Simulation summary

## CoPdNi2Ge4 (Pm, no. 6), [100] axis strained uniaxially by -0.75%
PBEsol results
calculated electronic band gap: 0.0 eV